DFT results

Ti4PTe5 [C2/m] / r2SCAN / ΔE_f -0.9 eV per atom
SrPt₆Au₆ [Immm] / r2SCAN / calculated bandgap 0.0 eV
Cu₅Ag₄ [I4/mmm] / r2SCAN / nearest-neighbour Cu–Cu distance 2.46 Å / nearest-neighbour Cu–Ag distance 2.69 Å / nearest-neighbour Ag–Ag distance 2.88 Å
Ba₃Au₂Al₂ [Immm] / r2SCAN / mean Bader atomic volume of barium 31.8 Å3 / mean Bader atomic volume of gold 43.2 Å3 / mean Bader atomic volume of aluminum 22.8 Å3